Computed values

formula & symmetry & case & functional & remark & result \\
\hline
orthorhombic Cd2MgTe3 & Cmc2_1 & cell parameters taken from MgHg2Te3 & PBEsol & without LO-TO splitting & highest optical phonon frequency at Γ 244 1/cm \\
monoclinic In2ScSbTe6 & Pm & - & rVV10 & - & bulk modulus B0 31 GPa \\
monoclinic ZnCdBe2Se2S2 & C2 & - & r2SCAN & - & mh* (harmonic average over directions) 0.413 m_e \\
hexagonal LiSrAs & P-6m2 & - & PBEsol & - & calculated minimum direct energy gap 0.818 eV \\